Compound	Space group	Case	Method	Remark	Result
amorphous In-Ga-Zn oxide (In:Ga:Zn = 10:1:1)	-	In atom (neighbours O at 2.10, 2.11, 2.23 and 2.51 Å; H at 1.79 Å; nearest metal In at 3.30 Å; 1.79 Å from the defect) at interstitial H (charge -1; as H on metal; nearest metals In at 1.8 Å, Ga at 2.3 Å, In at 2.9 Å, In at 2.9 Å and In at 3.7 Å)	r2SCAN meta-GGA	not checked against measurements; a learned potential made the glass; usually not the lowest form at this charge; without the cell's charged background, about 0.2 eV higher per unit of positive charge; with the core hole its sign may differ	initial-state indium 1s core-electron binding energy minus its mean value in the film without defects -0.07 eV; initial-state In 1s core-level shift (CLS) from the same atom's binding energy in the pristine structure -0.29 eV
amorphous In-Ga-Zn-O (In:Ga:Zn = 1:1:4)	-	O atom (bonded to 2 Ga and 1 Zn; 3.97 Å from the defect) at an O vacancy (charge 0; the missing O was bonded to 3 Zn; nearest metals Zn at 1.6 Å, Zn at 1.7 Å, Zn at 2.1 Å, Zn at 3.0 Å and Zn at 3.0 Å)	r2SCAN meta-GGA	such values missed their lab check; a learned potential made the glass	¹⁷O C_Q 4.32 MHz; EFG asymmetry parameter η 0.39
gas-phase dissociative ionization e⁻ + Ni(CO)2(NCMe) → Ni(CO)2 + MeCN⁺ + 2 e⁻	-	NCMe: acetonitrile	PBE0-D3(BJ)//ωB97X-D3(BJ)	not checked against measurements	Eth (thermochemical, 0 K) 12.84 eV
monoclinic ZrO₂	P2₁/c	Cd substitutional on Zr (Cd_Zr), total magnetic moment 1 μB for q = +1 and 0 μB for q = 0	HSE06 hybrid DFT	the same atoms are lower as another defect; the host itself traps this carrier about as well	transition level ε(+/0) measured from the VBM 0.66 eV; transition level ε(+/0) measured down from the CBM 4.63 eV
TiN(111)/Hf₀.₅Zr₀.₅O₂/TiN(111) heterostructure with an orthorhombic Hf₀.₅Zr₀.₅O₂ layer	-	O atom (bonded to 2 Hf at 2.06 to 2.11 Å and 1 Zr at 2.07 Å; 2.4 Å from the defect's centre; 3.6 Å into the orthorhombic Hf0.5Zr0.5O2 from the electrode's outer plane that the polarization points away from) at F on O's site (1.4 Å outside the electrode's outer plane that the polarization points away from) in a stack	PBEsol ΔSCF on r2SCAN geometries	atoms' shifts narrowly missed their lab check; one small model of the interface; atoms move off their sites; the stack's own moments are left out; the oxide's binding energies are probably too high	O 1s XPS peak position in binding energy (EF = 0, calibrated to one measured peak) 531.24 eV
bare monoclinic WO3(001)	-	etch step ClF3(g) → ClF (on 1 O) + 2 F (each on 1 W) (ClF3 breaking its Cl-F bond), 1.08 nm² cell	HSE06-D3(BJ)//r2SCAN+rVV10	not checked against measurements	reaction energy referenced to the separated reactants -1.24 eV
amorphous In-Ga oxide (In:Ga = 2:1)	-	Ga atom (bonded to 5 O at 1.88 to 2.06 Å), defect-free, quenched sample 8	LAK on r2SCAN geometries	such values missed their lab check; a learned potential made the glass	nuclear quadrupole coupling constant C_Q of ⁷¹Ga -17.8 MHz
HfZrO₄	P2₁	Pd substitutional on Hf (Pd_Hf), alloy with ordered site occupancies	DD-RSH-CAM	-	minimum Pd–O interatomic distance in charge state -1 2.01 angstrom; off-center distance of the Pd dopant, charge state -1 0.28 angstrom; minimum Pd–O interatomic distance in charge state -2 2.15 angstrom; off-center distance of the Pd dopant, charge state -2 0.25 angstrom; minimum Pd–O interatomic distance in charge state -3 2.13 angstrom; off-center distance of the Pd dopant, charge state -3 0.35 angstrom
amorphous Ga-Zn oxide (Ga:Zn = 2:1)	-	metal with a share of the trapped electrons at an O vacancy holding one H (charge -1; with two electrons trapped on metals)	r2SCAN ΔSCF	not checked against measurements; a learned potential made the glass; without the cell's charged background, about 0.2 eV higher per unit of positive charge; some sites may ionize in a larger cell; some sites include a lasting rearrangement of the glass	Ga 2p XPS binding-energy shift from the element's average in the defect-free film (mean over 40 Ga-occupied sites) -0.58 eV; minimum Ga 2p core-level binding-energy shift over 40 Ga sites (relative to the Ga mean in the defect-free film) -1.08 eV; Ga 2p BE shift vs. the defect-free film's Ga mean (highest of 40 sites occupied by Ga) -0.19 eV; average Ga 2p BE shift for the 3 sites with 2 O and 1 H nearest neighbors (vs. the Ga mean in the defect-free film) -0.38 eV; ΔEB(Ga 2p) relative to the Ga average in the defect-free film (mean of the 32 sites coordinated to 3 O) -0.61 eV; average Ga 2p BE shift for the 3 sites with 3 O and 1 H nearest neighbors (vs. the Ga mean in the defect-free film) -0.41 eV
Nb	-	Cr–vacancy pair (Cr_Nb–V_Nb), lowest-energy structure on the migration pathway	RPBE	the same calculation in PBEsol missed its lab check	defect relaxation volume -14.5 Å^3
CF₂CCHC(CF₂)OH adsorbed on θ-CuAl₂(101) (Al/Cu-terminated)	-	-	detailed balance with unit sticking on r2SCAN+rVV10//rev-vdW-DF2	the same calculation in rev-vdW-DF2 missed its lab check on binding energies	log10 of the desorption rate constant in s⁻¹ at 200 °C -9.1; log10 of the desorption rate constant in s⁻¹ at 300 °C -4.1; log10 of the desorption rate constant in s⁻¹ at 400 °C -0.7
amorphous InGaZnO4 of low density (4.75 g/cm³)	-	H that isn't a hydroxyl's at an O vacancy holding one H (charge 0; with one electron trapped on metals)	r2SCAN meta-GGA	not checked against measurements; a learned potential made the glass; such forms are almost never the stable ones; some sites may ionize in a larger cell; some sites have a separate and much higher structure than the next lower charge's	mean ¹H Fermi contact hyperfine coupling across 25 sites 39 MHz; minimum isotropic ¹H hyperfine coupling constant over 25 sites 3.0 MHz; ¹H Fermi contact hyperfine coupling (highest of 25 sites) 189 MHz; 1σ dispersion in the isotropic part of the ¹H hyperfine tensor over 25 sites 50 MHz; A_iso, ¹H (mean, 5 sites bonded to 2 In) 68 MHz
amorphous In-Ga-Zn oxide (In:Ga:Zn = 1:3:2)	-	In atom (bonded to 5 O; 3.89 Å from the defect) at an O vacancy (charge 0; the missing O was bonded to 1 In, 1 Ga and 2 Zn; nearest metals In at 1.5 Å, Zn at 1.8 Å, Ga at 2.0 Å, Zn at 2.5 Å and Ga at 3.6 Å)	r2SCAN meta-GGA	such values missed their lab check, which had only other elements; a learned potential made the glass	¹¹⁵In quadrupole coupling C_Q (eQV_zz/h) 222 MHz; EFG asymmetry parameter η 0.43
alpha-quartz SiO2	P3221	Mg on Si's site next to interstitial Cu, charge +2, spin 3/2, about C1 symmetry, nucleus: O with 1 Si at 1.68 Å and 1 Mg at 1.93 Å, 3.18 Å from the atom with the most spin	PBEsol on HSE06 geometries	-	¹⁷O isotropic hyperfine coupling constant -6.55 MHz; ¹⁷O dipolar hyperfine coupling T (A∥ = a_iso + 2T) -30.5 MHz; oxygen-17 quadrupole coupling constant (QCC) -9.46 MHz; atomic spin population (Voronoi partitioning) 0.620 electrons
InF₃(011̄2)	-	ligand transfer F* + AlCl3 → Cl* + AlFCl2, which hands Cl to a top In atom (originally bonded to 6 F), 1.17 nm² supercell	RPBE//r2SCAN+rVV10	not checked against measurements	E_ads of the reactant prior to reaction (more negative = stronger binding) -1.11 eV; ΔE_rxn (separated reactants → separated products) -0.43 eV; reaction energy before product desorption, relative to the separated reactants -0.66 eV; energy change on desorption of the gaseous product 0.23 eV
GaN	-	pair made of a Fe substitutional on Ga and a Sn substitutional on Ga (Fe_Ga–Sn_Ga), charge +1, spin 5/2, about Cs symmetry, nucleus: Ga with 4 N at 1.95 Å, 3.18 Å from the atom with the most spin	PBEsol on HSE06 geometries	the isotropic part lacks core polarization	Fermi contact term for ⁶⁹Ga 7.93 MHz; Ga-69 dipolar hyperfine constant A_dip (A∥ = A_iso + 2A_dip) 1.49 MHz
AlAs	F4̄3m	Al-site In in the core of the 30° Al-core Shockley partial, Burgers vector 1/6⟨112⟩, line along ⟨110⟩, glide plane (111), core structure: glide set, with its core atoms paired along the line, one defect per 16.1 Å of line	HSE06 on r2SCAN geometries	not checked against measurements	lowest-formation-energy charge state in the dislocation core, EF at midgap 0.00 e; thermodynamically stable defect charge state in bulk, midgap Fermi level 0.00 e
three-coordinated Si defect (2 × Si, 1 × O neighbors) near the interface of Si(001) with HfSiO₄	-	0.7 Å into the Si from interface 1, the upper (001) face of Si against HfSiO4, total charge 0, reaction: Si-H + HCl → Si-Cl + H2	HISS + transition-state theory with a kT/h prefactor	one path at one site in one model; the products have a lower arrangement; not checked against measurements	log10(k_rev/s⁻¹) with zero-point energy correction at 125 °C -7.3; log10(k_rev/s⁻¹) with zero-point energy correction at 400 °C 1.2
hydrolytic B-O cleavage of B(OH)₂-OSi(OH)₃ (a cluster representing borosilicate glass) by aqueous acid (H₃O⁺)	-	6 additional explicit H₂O, etchant at 1 mol L⁻¹, associative reaction path	PBE0-D3(BJ)/SMD//B3LYP-D4	this method missed its lab check; the change with temperature is unreliable; probably too high, as the hydronium must stay beside the bond	log10 k (Eyring, per bond, k in s⁻¹, 80 °C, 1 M etchant) 3.5; log10 k (Eyring, per bond, k in s⁻¹, 160 °C, 1 M etchant) 3.3
ZnO	-	S substitutional on O (S_O), lowest formation energy configuration for each q	HSE06 hybrid DFT	not checked against measurements	ΔEf (q = 0) at a hydrostatic volume change ΔV/V0 = -1.5% 169 meV; ΔEf (q = 0) at a hydrostatic volume change ΔV/V0 = +1.5% -164 meV; formation enthalpy change of the defect in charge state 0 with -2% equibiaxial strain in the (001) plane 220 meV; formation enthalpy change of the defect in charge state 0 with +2% equibiaxial strain in the (001) plane -224 meV; change in defect formation energy at -1% strain under uniaxial stress along [100], charge state 0 30 meV; change in defect formation energy at +1% strain under uniaxial stress along [100], charge state 0 -32 meV
amorphous Ga-Zn oxide (Ga:Zn = 1:5)	-	Zn atom (neighbours O at 1.87, 1.93 and 1.96 Å; nearest metal Zn at 2.72 Å; 2.69 Å from the defect) at an O vacancy (charge +2; the missing O was bonded to 4 Zn; nearest metals Zn at 2.1 Å, Zn at 2.6 Å, Zn at 2.7 Å, Zn at 2.8 Å and Zn at 3.4 Å)	HSE06 ΔSCF on r2SCAN geometries	not checked against measurements; a learned potential made the glass; without the cell's charged background, about 0.2 eV higher per unit of positive charge	Zn 2p core-level binding energy shift relative to the Zn average in the defect-free film 0.94 eV
wurtzite AlN co-doped with Ca (16.7% of cation sites) and Hf (16.7% of cation sites)	-	(0001) layer, +3% biaxial strain, one quasi-random Al₃₂Ca₈Hf₈N₄₈ structure, lowest polarization-inversion path found with no constraint on the path, 48 formula units	HSE06 on r2SCAN+rVV10 geometries	not checked against measurements	ferroelectric switching barrier 35.8 meV per formula unit
hexagonal La2O3	P-3m1	N on O's site next to Si on La's site, charge +2, on the O site with 4 La at 2.37 to 2.45 Å, atom: Si with 3 O at 1.65 to 1.67 Å and 1 N at 1.77 Å, part of the defect	r2SCAN ΔSCF	such values missed their lab check; the frozen core may make Si's shifts 10 to 20% too large	Si 2p core-level binding energy shift relative to substitutional Si on the La site in charge state +1 -0.15 eV; initial-state component of the Si 2p XPS chemical shift, referenced to silicon substituting for lanthanum in the +1 charge state 0.04 eV; final-state screening term in ΔEB(Si 2p) relative to Si_La(q = +1) -0.19 eV
α-Al₂O₃	R3̄c	pair made of a F substitutional on O and a Ge substitutional on Al (F_O–Ge_Al), charge -1, spin 1/2, about C1 symmetry, nucleus: Ge with 2 O at 1.94 to 1.95 Å, part of the defect and with the most spin	r2SCAN on HSE06 geometries	this charge is never the stable one	e²qQ/h of ⁷³Ge 145 MHz; atomic spin population (Voronoi partitioning) 0.556 electrons